{"compound": "gallium substituting for hafnium near the interface of amorphous HfO₂ on amorphous InGaZnO₄", "system": "1.7 Å from interface 2 in a-HfO₂, coordinated by 6 O", "method": "r2SCAN meta-GGA", "remark": "one site in one model; a metastable level in HSE06; involves a charge at which the stack's own anions bond to each other; the same calculation in HSE06 missed its lab check", "(+1/0) charge transition level above the VBM of amorphous InGaZnO₄ [eV]": 1.01}
{"compound": "Sn_Mg-doped MgZnO₂ (Pmc21) at 12.5% site fraction, 2.6×10²¹ Sn/cm³", "system": "non-SOC calculation, ordered alloy host at its undoped r2SCAN lattice constants, periodic neutral impurity array", "method": "r2SCAN meta-GGA", "remark": "not checked against measurements; the host is distorted throughout the cell", "theoretical mean energy of the Sn s level in the gap above the valence band edge [eV]": 1.47, "theoretical Sn-s impurity band bottom relative to EV [eV]": 1.20, "theoretical Sn s gap-band top above the valence-band top [eV]": 1.61, "filling of the Sn s level in the gap [%]": 100, "Sn share of the in-gap Sn s level [%]": 30}
{"compound": "Rh", "space_group": "Fm-3m", "system": "under a constant hydrostatic pressure of 4 GPa, in tension along [111], other stresses relaxed, stress and strain counted from the hydrostatic state", "method": "r2SCAN meta-GGA", "remark": "not checked against measurements; run without spin, though a magnetic state lies lower at the highest stress; in r2SCAN an instability sets in before the peak", "ideal strength in tension (first peak of the true stress vs. strain curve) [GPa]": 43.2, "engineering strain at the peak of the tensile stress–strain curve [%]": 22.5}
{"compound": "monoclinic (P21/c) ZrO₂ with Se on 3.12% of the anion sites", "system": "fully relaxed Zr₃₂O₆₂Se₂ supercell", "method": "r2SCAN+rVV10", "remark": "not checked against measurements", "energy referenced to the polar Pca21 structure [meV per formula unit]": -46.7}
{"compound": "zinc substituting for hafnium near the interface of amorphous HfO₂ on amorphous In₃GaZn₂O₈", "system": "0.1 Å from interface 1 in a-In₃GaZn₂O₈, coordinated by 6 O", "method": "r2SCAN meta-GGA", "remark": "one site in one model; a metastable level in HSE06; the glass itself may hold the carrier; involves a charge at which the stack's own anions bond to each other; the same calculation in HSE06 missed its lab check", "(0/-1) charge transition level above the VBM of amorphous In₃GaZn₂O₈ [eV]": 0.66}
{"compound": "ruthenium (Ru)", "space_group": "P6₃/mmc", "system": "random distribution of Pd on the Ru sublattice, c = 3.1/100 per lattice site", "method": "r2SCAN on PBEsol geometries", "N(EF) [states/(eV atom)]": 0.85}
{"compound": "a-InGaZnO (In:Ga:Zn = 1:1:2)", "system": "O atom (neighbours Zn at 1.95 Å (which has 4 O), In at 2.16 Å (5 O), In at 2.17 Å (5 O); 3.26 Å from the defect) at an O vacancy with one H 3.6 Å away (charge 0; as H on metal; the missing O was bonded to 1 In, 1 Ga and 2 Zn; the metals nearest to the vacant site are In at 2.0 Å, In at 2.0 Å, Zn at 2.1 Å, Ga at 2.6 Å and Zn at 3.3 Å)", "method": "HSE06 on r2SCAN geometries", "remark": "a learned potential made the glass; it may ionize in a larger cell; this form is never the stable one in HSE06", "local s spin magnetization inside the PAW sphere [electrons]": 0.010, "p component of the local spin magnetization in the PAW sphere [electrons]": 0.040}
{"compound": "N replacing O, plus added H, near the interface of an amorphous HfO₂ layer on amorphous In₂O₃", "system": "in the amorphous In₂O₃, 5.5 Å away from interface 1", "method": "HISS", "remark": "one site in one model; includes a wider rearrangement of the stack; an unsure charge correction; the passivant doesn't stay bonded at the defect; not checked against measurements", "DFT reaction energy of passivation against H₂ molecules, EF at mid-gap in amorphous In₂O₃ (negative values exothermic) [eV]": -2.80}
{"compound": "fluorinated (1̄11) facet of m-HfO₂ (θ_F = 18.3 nm⁻²)", "system": "Cl atom (bonded to Ta, and to Hf of the surface) of intact adsorbed TaCl5, adsorption density 0.76 nm⁻²", "method": "r2SCAN ΔSCF on r2SCAN+rVV10 geometries", "remark": "not checked against measurements; the surface is metastable, as it has a lower form; partly dissociated, with a bond stretched by over 18%; a bond of the surface opens", "Cl 2p3/2 core-level shift vs. the mean of the 5 Cl atoms bonded to Ta in gas-phase TaCl₅ [eV]": 0.19, "initial-state contribution to the Cl 2p3/2 core-level shift relative to Cl bonded to Ta in gaseous TaCl₅, a mean over 5 such atoms [eV]": 1.03, "screening contribution to the Cl 2p3/2 CLS with respect to Cl bonded to Ta in TaCl₅(g), averaged over 5 such reference atoms [eV]": -0.84}
{"compound": "N replacing O, plus added H, near the interface of an amorphous Al₂O₃ layer on amorphous InGaZnO₄", "system": "in the amorphous InGaZnO₄, 2.5 Å away from interface 1", "method": "HISS", "remark": "one site in one model; includes a wider rearrangement of the stack; the passivant doesn't stay bonded at the defect; not checked against measurements", "Eb(H) at constant q = +5 (vs. free H atom, Eb > 0 means bound) [eV]": 3.39}
{"compound": "porous organosilicate glass (SiCOH) with a CH3:Si ratio of 2:3 (Si₂₇C₁₈O₄₅H₅₄ model)", "system": "reaction Si-CH3 + HBr → Si-Br + CH4 of one molecule with one Si-CH3 bond, for one 1.84 Å Si–C bond selected for low transition-state energy, attacked Si coordinated by 3 O and 1 C, leaving C by 3 H and 1 Si, at 111°, 111° and 111° to the breaking bond", "method": "r2SCAN on r2SCAN+rVV10 geometries", "remark": "the same calculation in r2SCAN+rVV10 missed its lab check on reaction energies; the glass is a bond-switching model", "reaction energy ΔE (from the isolated molecule and bare glass, byproduct released as gas, negative if favorable) [eV]": -1.02}
{"compound": "CH₃OH(ad) → CH₃O(ad) + H(ad) on EtCp/Mo(110) (EtCp precoverage 2.3 × 10¹⁴ cm⁻²)", "system": "surface cell area 1.75 nm²", "method": "r2SCAN+rVV10//rev-vdW-DF2", "remark": "not checked against measurements", "energy change of the surface reaction, each species adsorbed on its own [eV]": -1.75}
{"compound": "In-Ga-O in the amorphous phase (In:Ga at. ratio 1:5)", "system": "Ga atom (bonded to 5 O; 2.52 Å from the defect) at interstitial H (charge +1; as a hydroxyl; nearest metals Ga at 2.4 Å, Ga at 2.5 Å, Ga at 2.6 Å, Ga at 3.0 Å and Ga at 3.4 Å)", "method": "r2SCAN meta-GGA", "remark": "not checked against measurements; a learned potential made the glass; without the cell's charged background, about 0.2 eV higher per unit of positive charge; with the core hole its sign may differ", "initial-state Ga 1s core-level binding energy shift relative to the Ga average in the defect-free film [eV]": 0.47, "initial-state Ga 1s core-level shift (CLS) from the same atom's binding energy in the pristine structure [eV]": 0.17}
{"compound": "β-Si3N4", "space_group": "P63/m", "system": "interstitial Ag, charge 0, spin 1/2, about C3h symmetry, nucleus: N with 3 Si at 1.73 to 1.74 Å, 5.23 Å from the atom with the most spin, mean of 3 alike", "method": "PBEsol on HSE06 geometries", "a_iso(¹⁴N) [MHz]": 1.61, "¹⁴N anisotropic hyperfine constant b (A∥ = a + 2b) [MHz]": 0.08, "e²Qq/h (¹⁴N) [MHz]": -2.21, "site spin magnetisation (Voronoi-cell integration) [electrons]": 0.002}
{"compound": "a-InGaZnO (In:Ga:Zn = 2:1:3)", "system": "O atom (bonded to 2 In and 1 Zn; 3.78 Å from the defect) at interstitial H (charge -1; as a hydroxyl; nearest metals Zn at 2.5 Å, Zn at 2.5 Å, In at 2.7 Å, Ga at 2.7 Å and Zn at 3.2 Å)", "method": "r2SCAN meta-GGA", "remark": "not checked against measurements; a learned potential made the glass; it may ionize in a larger cell; metals trap two of the electrons, and in HSE06 such forms are almost never as stable as charge +1; without the cell's charged background, about 0.2 eV higher per unit of positive charge; with the core hole its sign may differ", "initial-state O 1s core-level binding energy shift relative to the O average in the defect-free film [eV]": -0.70, "initial-state O 1s core-level shift (CLS) from the same atom's binding energy in the pristine structure [eV]": -0.18}
{"compound": "substitutional F on the S site in a freestanding puckered GeS monolayer", "method": "rev-vdW-DF2", "remark": "the same atoms are lower as another defect; such values missed their lab check", "(0/−) level relative to the valence band maximum [eV]": 1.08, "(0/−) level's depth below the conduction band minimum [eV]": 0.58, "absolute (0/-1) transition level (vacuum level = 0) [eV]": -4.08}